When the aqueous [Si(C7H5O3)(OH)3] complex (tetrahedral, singlet, ligand bound by 1 carboxyl O, protonated at phenolic O; ligand, in any protonation state: salicylate) is calculated with B3LYP-D4/C-PCM with no outer waters, the Si–O(carboxyl) bond length is 1.687 Å, the min. bond length (Si-OH) is 1.616 Å and the longest Si–O(hydroxide) bond length is 1.625 Å.